First-principles data

Si-I, substitutional antimony complexed with substitutional carbon (Sb_Si–C_Si), charge 0, spin 1/2, about C3v symmetry, nucleus: Si with 1 C at 1.94 Å and 3 Si at 2.36 to 2.41 Å, 1.94 Å from the atom with the most spin, mean of 3 alike by r2SCAN on HSE06 geometries (remark: the isotropic part lacks core polarization) => isotropic ²⁹Si hyperfine coupling a 11.4 MHz, axial ²⁹Si hyperfine coupling b (A∥ = a + 2b) -0.60 MHz
4H-SiC (P63mc), B on C's site next to B on Si's site, 4H polytype, charge -1, spin 1/2, on the hexagonal site of Si and the quasi-cubic site of C, about Cs symmetry, nucleus: Si with 3 C at 1.89 to 1.91 Å and 1 B at 1.94 Å, 1.94 Å from the atom with the most spin by DD-PBE0 on HSE06 geometries (remark: the isotropic part lacks core polarization) => isotropic ²⁹Si hyperfine coupling a 13.2 MHz, axial ²⁹Si hyperfine coupling b (A∥ = a + 2b) -0.82 MHz
β-Si3N4, nitrogen-site vacancy (V_N), charge -2, spin 1/2, on the N site with 3 Si at a mean 1.74 Å, about Cs symmetry, nucleus: Si with 4 N at 1.70 to 1.75 Å, 3.23 Å from the atom with the most spin by PBEsol on HSE06 geometries (remark: the isotropic part lacks core polarization) => isotropic ²⁹Si hyperfine coupling a -79.2 MHz, axial ²⁹Si hyperfine coupling b (A∥ = a + 2b) -2.95 MHz